Simulation summary

| crystal | symmetry | theory | remark | CBM effective mass [m_e] |
|---|---|---|---|---|
| AgAl₂O₃Cl | Cm | MGGAC | - | 0.42 |
| Ca₂CdZnO₄ | I4̄2m | LDA | - | 0.30 |
| CaAl₂O₄ | Fd3̄m | MS0 | - | 0.37 |
| KSc₂NbO₆ | C2/m | r2SCAN+rVV10+SOC | doubtful | 1.55 |
| ZnTiN₂ | I4̄2d | r2SCAN | - | 0.73 |
| Ag₂InAlSeS₃ | P1 | TASK | - | 0.25 |
| HgMg3Te2Se2 | Cmm2 | MS0 | - | 0.16 |
| LiNbOsGe | F4̄3m | r2SCAN | - | 0.34 |
| HgAl4Sb4S | R3m | LDA | doubtful: the gap is so narrow that the bands may be inverted | 0.07 |
| LiBaInSb₂ | I4̄m2 | r2SCAN | - | 0.23 |
| Cs₂PoI₆ | I4/m | PBEsol | - | 0.27 |
| GaAl₄As₅ | I4̄m2 | r2SCAN | doubtful | 0.33 |
| LaLuO₃ | P6̄m2 | PBEsol | - | 0.50 |
| In₂Ga₃As₄Sb | Cm | r2SCAN | - | 0.02 |
| Pb3CdTe2S2 | Pmmm | r2SCAN | doubtful | 0.33 |
| NaLi₂As | Fm3̄m | r2SCAN | - | 0.30 |
| Ga₃Al₄As₇ | I4̄m2 | mTASK | - | 0.17 |
| LiLuSTe | P3m1 | LDA (VWN) | - | 0.70 |
| InAl₅N₄As₂ | R3 | mBJ | - | 0.29 |
| BiAlF₆ | R3̄ | r2SCAN | - | 0.97 |
| Zn₃S₂Te | P3m1 | PBEsol | doubtful: the gap is so narrow that the bands may be inverted | 0.11 |
| InAl3BP5 | R3m | HSE06 | - | 0.20 |
| Ca₂MgF₆ | I4/mmm | WC | - | 0.58 |
| Ba₂AuN | R3m | r2SCAN | - | 0.44 |